Ge<sub>3</sub>SiC (C2/m, No. 12), N substitutional on C, 1-in-6 replacement; HSE; substitution energy -0.41 eV
LaGaSbBi (P2<sub>1</sub>, No. 4), Sn substitutional on Bi, 1-in-8 replacement; PET-OMat-S (machine-learned potential); substitution energy 0.13 eV
Sn<sub>4</sub>Zn<sub>3</sub>AgCa<sub>2</sub> (C222, No. 21), Ga substitutional on Sn (site 2 of 3), 1-in-12 replacement; r²SCAN+SOC (remark: doubtful: it includes the strain energy of another functional's geometry); substitution energy -0.26 eV
CdMg<sub>3</sub>S<sub>4</sub> (P-43m, No. 215), Tl substitutional on Cd, 1-in-8 replacement; r²SCAN+D3(BJ)-ATM; substitution energy 1.86 eV
Cu2HgSnTe4 (I-42m), Ag substituting for Cu, 1 in 8; PET-OMAD-S (machine-learned potential); substitution energy 0.11 eV
Pb3SSeTe (P3m1), As_Se defect (site 2 of 2), 1 in every 6 substituted; r²SCAN (remark: doubtful); substitution energy 1.72 eV
Zr2O (P-3m1), N substituting for O, 1 in 9; MACE-MPA-0 (machine-learned potential); substitution energy 1.58 eV
TaSe<sub>3</sub> (P2<sub>1</sub>/m, No. 11), Fe substitutional on Ta (site 2 of 2), 1-in-8 replacement; rVV10; substitution energy 2.89 eV
Al<sub>3</sub>CuTi<sub>4</sub> (P3m1, No. 156), Ga substitutional on Al (next to 9 Al and 3 Cu), 1-in-12 replacement; GGA-PBEsol; substitution energy 0.09 eV
CoRh<sub>3</sub>La<sub>8</sub> (R-3m, No. 166), Sr substitutional on La (next to 3 Rh), 1-in-16 replacement; HSE; substitution energy 0.58 eV
Sc<sub>2</sub>SiTe (R-3m, No. 166), P substitutional on Si, 1-in-7 replacement; GGA-PBEsol; substitution energy -2.04 eV
beta-GaCuO<sub>2</sub>, S substitutional on O (site 2 of 2), 1-in-16 replacement; r²SCAN; substitution energy 1.69 eV
Bi<sub>3</sub>Zr<sub>4</sub> (I-43d, No. 220), Cd substitutional on Bi, 1-in-12 replacement; HSE; substitution energy 0.95 eV
Ga<sub>3</sub>PtSr (I4mm, No. 107), Zn substitutional on Pt, 1-in-5 replacement; r²SCAN+SOC (remark: doubtful: it includes the strain energy of another functional's geometry); substitution energy 1.42 eV
AuLaS<sub>2</sub> (Pnnm, No. 58), Te substitutional on S, 1-in-16 replacement; WC (remark: doubtful: it includes the strain energy of another functional's geometry); substitution energy 1.44 eV
Al<sub>3</sub>Co<sub>3</sub>WTi (P-4m2, No. 115), Ni substitutional on Co (next to 4 Al, 4 Co and 4 W), 1-in-12 replacement; r²SCAN (remark: doubtful: it includes the strain energy of another functional's geometry); substitution energy -0.16 eV
MoB (C2/c, No. 15), Zr substitutional on Mo, 1-in-14 replacement; AM05 (remark: doubtful: it includes the strain energy of another functional's geometry); substitution energy -0.50 eV
Ba<sub>4</sub>B<sub>2</sub>N<sub>4</sub>O (Cmce, No. 64), Ge substitutional on B, 1-in-8 replacement; r²SCAN; substitution energy 4.25 eV
ilmenite-type NbLiO<sub>3</sub> (R-3, No. 148), Si substitutional on O, 1-in-24 replacement; rSCAN (remark: doubtful: it includes the strain energy of another functional's geometry); substitution energy 7.07 eV
TbCu4In (F-43m), Pd substituting for Cu, 1 in 16; HSE (remark: doubtful: it includes the strain energy of another functional's geometry); substitution energy -0.80 eV
In3Ga3P5As (Pm), Ge substituting for Ga (site 1 of 3), 1 in 6; MS-PBEl (remark: doubtful: it includes the strain energy of another functional's geometry); substitution energy 1.37 eV
Ir<sub>3</sub>Zr<sub>5</sub> (P6<sub>3</sub>/mcm, No. 193), Ti substitutional on Zr (8-fold site), 1-in-20 replacement; r²SCAN+SOC; substitution energy -0.21 eV
VCo3 (Pm-3m), Ni substituting for V, 1 in 8; MS-PBEl (remark: doubtful: it includes the strain energy of another functional's geometry); substitution energy 1.44 eV
GaAg<sub>2</sub>BSe<sub>4</sub> (I-4, No. 82), Hg substitutional on Ga, 1-in-4 replacement; r²SCAN; substitution energy 1.89 eV